Crystal & Space group & System & Functional & Result \\
\hline
PdPtHf$_{4}$ & P4/mmm & uniaxially strained by +1.2% along [001] & DFT (r2SCAN) & average strain perpendicular to the loading direction -0.422 % \\
TlRb$_{2}$CsCl$_{6}$ & R3 & - & r2SCAN+SOC & electron effective mass 1.19 m_e \\